Computed values

formula  space group  case  method  Δz of surface Be (positive away from the slab center) [Å]  Δz of surface Te (positive away from the slab center) [Å]
BeTe  F-43m  (110) surface, ending in BeTe over BeTe  DFT (r2SCAN)  -0.48  0.14